Simulation summary

HSE06@PBE run on monoclinic SnSiS2Se2 [C2] finished: computed minimum direct band gap = 2.633 eV
LDA run on WMoS2Te2 [P-6m2], at 4 GPa finished: lowest optical phonon frequency at Γ (imaginary shown as negative) = 42.23 1/cm